{"compound": "monoclinic GaBeSiN3", "space_group": "Cc", "method": "HSE", "calculated E_gap [eV]": 5.77}
{"compound": "orthorhombic nickel monoboride", "space_group": "Cmcm", "system": "(111) facet, slab: large", "method": "BEEF-vdW, on RPBE's structures", "adsorption energy ΔE_H calculated with the BEEF-vdW functional [eV]": -0.31, "adsorption energy ΔE_S calculated with the BEEF-vdW functional [eV]": -1.43, "BEEF-vdW adsorption energy of H relative to that of S [eV]": 1.13}
{"compound": "tetragonal Cd2SiS4", "space_group": "I-4", "method": "r2SCAN+rVV10", "incompressibility [GPa]": 42}
{"compound": "monoclinic Pd9Te4", "space_group": "P21/c", "method": "RPBE", "DFT-RPBE adsorption energy E_ads of H [eV]": -0.24}